K2Zn(N3)N (space group #123) was studied in r2SCAN+rVV10, where its calculated band gap equals 0.66 eV.

Within r2SCAN+U, FeTi3TaO10 (space group #12) is found to have a maximum on-site magnetic moment of 3.87 μ_B, a J_s of 0.00 T and an energy gain of the FM state over the most stable alternative spin configuration of -116 meV per magnetic atom.

Experiment gives NaBiO3 (R-3) a density of 6.5 g/cm³ (given as relative density). NaBiO3 (sodium bismuthate) (space group #161) was studied in r²SCAN, where its crystal density equals 7.06 g/cm³, its decomposition energy ΔE_d (compound minus competing phases) equals 44 meV/atom and its cohesive energy per atom equals 3.61 eV atom⁻¹.

Within r²SCAN, LiSr2IrO6 (space group P1) is found to have a V/N of 14.2 A^3/atom.